{"formula": "L10 MnGa", "sg": "P4/mmm", "case": "(101) surface, 8.7 Å film", "xc": "DFT (PBE)", "net magnetization [μ_B/atom]": 1.40}